Simulation summary

When Au3CuY3CaSi4 in C2/m, no. 12 is calculated with DFT (r2SCAN), the enthalpy of formation is -0.8 eV atom⁻¹. When the SiAs2Se4 (120) surface in P42/m, no. 84 is calculated with r2SCAN+rVV10, the surface energy γ is 0.3 J/m2. We ran DFT (r2SCAN) on RuCaSi in P4/nmm, no. 129 and found that its atomic volume is 20 Å³ per atom. When CrY2O6 in C2/c, no. 15 is calculated with DFT (r2SCAN), the rigidity modulus is 37 GPa and the elastic modulus is 101 GPa. We ran DFT (r2SCAN) on Ti2GaCO2 in R-3m, no. 166 and found that its atomic volume is 11 Å³ per atom. When Mo2Ti6N7 in P4/mmm, no. 123 is calculated with DFT (r2SCAN), the bulk modulus B0 is 300 GPa. When Be4TeSe3 in R3m, no. 160 is calculated with r2SCAN+rVV10, the magnetic moment is 0.0 μB/atom. We ran DFT (LDA) on interstitial H in Li2PrAlO4 in I-42m (remark: 4f moments left out) and found that its single-atom hydrogen binding energy in the host is -2.38 eV, its lattice volume expansion due to a single hydrogen interstitial is 2.3 Å3 and its change in total cell magnetisation on addition of one hydrogen atom is 1 Bohr magnetons. We ran hybrid DFT (HSE06) on Mg2SbCl in I-42d, no. 122 and found that its calculated direct band gap is 1.89 eV and its calculated band gap including spin-orbit coupling is 1.56 eV. We ran hybrid DFT (HSE06) on Cr3Nb9S16 in C2/m and found that its calculated energy band gap is 0.3 eV. We ran DFT (r2SCAN) on MnLi2Na6O6 in R-3, no. 148 and found that its maximum local moment m_max is 2.74 Bohr magnetons, its magnetization is 0.21 T and its E(lowest non-FM order) − E(FM) is 1 meV per magnetic atom. We ran r2SCAN+rVV10 on Zn13K2Se14 in P-4m2, no. 115 and found that its bulk modulus B0 is 58 GPa. We ran r2SCAN+rVV10 on Cu2Nb2Se3S in P21/m and found that its magnetic moment is 0.0 μB/atom. When Be12Zn4PoSe15 in R3m, no. 160 is calculated with r2SCANh, the calculated band gap including spin-orbit coupling is 2.89 eV and the E_compound − E_competing phases is 53 meV per atom. When Ti4Hf4ScN11 in C2/m, no. 12 is calculated with DFT (r2SCAN), the magnetic moment is 0.0 μB/atom. When 3R-MoS2 is calculated with DD-r2SCANH with spin-orbit coupling, the calculated energy band gap is 1.4 eV.